According to r2SCAN+rVV10, the etch step Cl2(g) → 2 Cl (each on 1 Si) (Cl2 breaking its Cl-Cl bond) on bare Si(111), with adatoms and rest atoms (2×2) (1.54 nm² supercell) has a zero-point correction to the reaction energy (from the separated reactants to the product) of 0.07 eV.